DFT results

Calculations on monoclinic La2YCu3O6 (C2/m) with LDA yield a calculated lowest direct band-gap energy E_dir of 2.569 eV.
Calculations on tetragonal ordered Ge0.5Si2.5N4 (I-4) with HSE06 yield a calculated lowest direct band-gap energy E_dir of 5.410 eV.